First-principles data

Compound, Symmetry, Theory, DOS at EF [per eV per atom]
Y₂CuAs₂, P6₃/mmc, r2SCAN, 0.32
BaZn₂Ga₆, P4/mmm, r2SCAN, 0.30
Ti₂NiPt₂CuAl₂, P4̄m2, r2SCAN, 0.54
WAlGe, I4mm, r2SCAN, 0.45
GdCo5P3, Pnma, r2SCAN, 0.38
Sc₅ZnSn₃, P6₃/mcm, r2SCAN, 0.72
La₅Ti₅O₁₇, Pnnm, r²SCAN+U, 0.066
ScTi₂N₂, Immm, r2SCAN, 0.51
SrZn₂In₅, Immm, r2SCAN, 0.35
CoNi5Ga2, Pbam, r2SCAN, 0.56
Hf₂Zr₆Pd₃Ag, P4/mmm, r2SCAN, 0.58
1T-TiSe₂, P3̄m1, r²SCAN+rVV10, 0.18
Cs2Sc7CCl18, R-3, r²SCAN+rVV10, 0.40
TiPd₃Pt₄, I4/mmm, r2SCAN, 0.98
Pd₃Zn₂In₂, C2/m, r2SCAN, 0.32
Ti₄TaCo, Cmmm, r2SCAN, 1.00
MgCu₅In₂, P4/mmm, r2SCAN, 0.24
BaPd₄Si₂, P4₂/mnm, r2SCAN, 0.64
TiMnCu4In2, P4/mmm, r2SCAN, 0.40
AgIn₄Sn₄, I4̄2m, r2SCAN, 0.50
MoPd₆Cu, P4/mmm, r2SCAN, 0.64
Rb2K6Au2O, P-31m, r2SCAN, 0.46
ordered Sn₀.₇₅Ge₀.₂₅Te, P4/mmm, r²SCAN+rVV10, 0.008
Ba₂RhTiO₆, Fm3̄m, r2SCAN, 0.35